interstitial Al in amorphous TiO2 (charge q = +3, EF − E_VBM = Eg/2, mean of the per-cell minimum-energy sites) was studied in DD-PBE0 on r2SCAN geometries (remark: not checked against measurements; a learned potential made the glass), where its insertion energy relative to an isolated Al atom equals -10.19 eV.